Simulation summary

- conversion of adsorbed 1,3-cyclohexadiene into cyclo[CH2CHCHCHCHCH]* and H* on Rh(111) precovered with 6.0 Cl/nm², 1.01 nm² cell, chd: 1,3-cyclohexadiene: harmonic transition-state theory on optB88-vdW//rev-vdW-DF2 (remark: the same calculation in rev-vdW-DF2 missed its lab check on clean surfaces' barriers; the layer rearranges into a higher form than its reference, and a lower one may exist; may be too fast, as any rise to the separated fragments isn't counted) log10 of the forward rate constant in s⁻¹ at 200 °C 10.5, log10 of the forward rate constant in s⁻¹ at 300 °C 10.9, log10 of the forward rate constant in s⁻¹ at 400 °C 11.2
- reaction Ni(CO)* → Ni* + CO* on Si-terminated NiSi2(111) precovered with 15.6 Ni per nm², supercell area of 1.15 nm²: rev-vdW-DF2 (remark: this method missed its lab check on clean surfaces' barriers) forward barrier Ea,fwd, referenced to the adsorbed reactant 0.90 eV, reverse activation energy relative to the separately adsorbed products 0.61 eV
- Ge monovacancy in the vicinity of the Si0.5Ge0.5(001)/SiO2 interface with Si0.5Ge0.5 epitaxially strained to Si, at a depth of 9.0 Å in the Si0.5Ge0.5 from interface 2, with 2 Ge + 2 Si as nearest neighbors: TASK (remark: one site in one model; a nearby site is lower; a lower state of another sort isn't counted; the defect moves or rebonds away from this site; not converged with the cell's size; the same calculation in HSE06 missed its lab check) effective correlation energy U (negative for negative-U behavior), charge state -2 0.98 eV, effective correlation energy U (negative for negative-U behavior), charge state -3 0.12 eV
- amorphous gallium zinc oxide with an atomic Ga:Zn ratio of 1:1, O atom (bonded to 2 Ga and 2 Zn at 1.89 to 2.16 Å), defect-free, melt-quenched sample 5: HSE06 on r²SCAN geometries (remark: such values missed their lab check; a learned potential made the glass) ¹⁷O quadrupolar coupling constant C_Q -3.74 MHz